First-principles data

| Formula | Space group | Functional | ε(0) | experiment |
|---|---|---|---|---|
| Bi24V2O41 | P222 | DFT (r2SCAN) | 49.3 | - |
| Al$_{2}$Mg$_{2}$SrN$_{4}$ | P4/m, #83 | hybrid DFT (HSE06) | 17.3 | - |
| NaHoF4 | I41/a | r²SCAN0 | 6.8 | - |
| anatase HfO2 | I41/amd | PBE0 | 11.9 | HfO2 (phase not stated): static permittivity 25 (298 K) |
| KTiO$_{10}$N$_{3}$ | P2$_{1}$, #4 | r²SCAN+rVV10 | 6.8 | - |
| PaTlO$_{3}$ | Pm-3m, #221 | r²SCANh | 40.8 | - |
| Sn$_{4}$Rb$_{2}$TeBr$_{8}$ | I4/m, #87 | HSEsol | 14.9 | - |
| TiLiOF$_{3}$ | P2$_{1}$, #4 | r²SCANh | 23.8 | - |
| BAsO3 | Cc | DFT (r2SCAN) | 4.8 | - |
| Ru$_{2}$SiO$_{4}$ | Fd-3m, #227 | r²SCANh | 11.8 | - |
| BaPbTi2O6 | R3m | r²SCANh | 134.9 | - |
| LuHoF$_{6}$ | Fm-3m, #225 | r²SCAN0 | 5.6 | - |
| magnesium silicon nitride (MgSiN$_{2}$) | Pna2$_{1}$, #33 | DFT (r2SCAN) | 8.9 | - |
| KYSnS4 | P-1 | HSEsol | 10.5 | - |
| TiGeWO$_{6}$ | Cmmm, #65 | r²SCAN, with HSE06's ε∞ | 30.5 | - |
| TaO(AsO4) | C2 | DFT (r2SCAN) | 17.5 | - |
| CsTe$_{2}$O$_{6}$ | R-3m, #166 | DFT (r2SCAN) | 21.5 | - |
| Zn$_{2}$TeS | Pna2$_{1}$, #33 | r²SCANh | 9.4 | - |
| hafnium monosilicide (HfSi) | F-43m, #216 | HSEsol | 24.7 | - |
| VCaO$_{3}$ | P2$_{1}$/c, #14 | r²SCAN+U, with HSE06's ε∞ | 59.6 | - |
| Ba3Zn7O10 | Cmc21 | DFT (r2SCAN) | 14.4 | - |
| MgGaTiN3 | Cc | DFT (r2SCAN) | 11.8 | - |
| KLiLaTaO5 | P4/nmm | DFT (r2SCAN) | 16.9 | - |
| BiScS3 | Pnma | DFT (r2SCAN) | 49.9 | - |